DFT results

We ran HSE06+D3 on SiBr4 (silicon(IV) bromide) [No. 217] and found that its calculated bandgap is 5.62 eV.

We ran DFT (r2SCAN) on the rubidium palladium hydride Rb2PdH4 [No. 136] and found that its calculated bandgap is 3.31 eV.